Simulation summary

α-cristobalite SiO2(101) slab terminated by single silanols at a coverage of 4.9 nm⁻², reaction O-[C3H9Si]* + MoO2Cl2 → O-MoOCl2(O[C3H9Si])* at a full inhibitor layer of (dimethylamino)trimethylsilane (bound by SiMe3(NMe2) + H* → SiC3H9* + C2H7N; 2.5 per nm²), in-plane cell area 1.63 nm², pressure of the gas 10 Pa
functional: transition-state theory on ωB97M-V//r2SCAN+rVV10
remark: not checked against measurements; with estimated vibrations
log k (base 10, k in s⁻¹) for the surface reaction from the adsorbed state at 400 °C: -3.2

NH2/NH-terminated amorphous Si3N4 (4.3 NH2/nm², 4.3 NH/nm²), reaction N-H* + Ru(tmm)(CO)3 → N-Ru(CO)3(tmm·H)* (Ru(tmm)(CO)3 = tricarbonyl(trimethylenemethane)ruthenium) at a full inhibitor layer of acetic acid (bound by AcOH + NH2* → C2H3O2* + NH3; 4.3 per nm²), in-plane cell area 1.16 nm², pressure of the gas 10 Pa
functional: transition-state theory on optB88-vdW//r2SCAN+rVV10
remark: not checked against measurements; its edge-sharing tetrahedra may be unusually reactive; one patch of a glass that a learned potential made; other bonds change too; the slab has a lower form; with estimated vibrations
log k (base 10, k in s⁻¹) for the surface reaction from the adsorbed state at 250 °C: -12.6

amorphous HfO2 with 6.7 OH/nm², reaction SiMe3(NMe2) → SiMe3* + NMe2* (with further changes of bonds; SiMe3(NMe2) = (dimethylamino)trimethylsilane), in-plane cell area 1.19 nm², pressure of the gas 10 Pa
functional: transition-state theory on HSE06-D3(BJ)//r2SCAN+rVV10
remark: r2SCAN+rVV10 missed its lab check on sticking probabilities; one patch of a glass that a learned potential made; with estimated vibrations
log k (base 10, k in s⁻¹) for the surface reaction from the adsorbed state at 250 °C: -3.3

amorphous Al2O3 with 7.2 OH/nm², reaction O-H* + MoCl5 → O-MoCl4* + HCl at a full inhibitor layer of ethanol (bound by EtOH + OH* → C2H5O* + H2O; 5.4 per nm²), in-plane cell area 1.11 nm², pressure of the gas 10 Pa
functional: transition-state theory on HSE06-D3(BJ)//r2SCAN+rVV10
remark: not checked against measurements; from a constrained structure, not a true saddle; one patch of a glass that a learned potential made; the slab has a lower form; with estimated vibrations
log k (base 10, k in s⁻¹) for the surface reaction from the adsorbed state at 400 °C: -2.1

clean ruthenium (0001) surface, reaction Ru(chd)(CO)3 → C9H7O3Ru* + H* (by C-H scission; Ru(chd)(CO)3 = tricarbonyl(1,3-cyclohexadiene)ruthenium), in-plane cell area 1.01 nm², pressure of the gas 10 Pa
functional: transition-state theory on optB88-vdW//r2SCAN+rVV10
remark: r2SCAN+rVV10 missed its lab check on sticking probabilities; a lower path may exist; with estimated vibrations
log k (base 10, k in s⁻¹) for the surface reaction from the adsorbed state at 250 °C: 2.5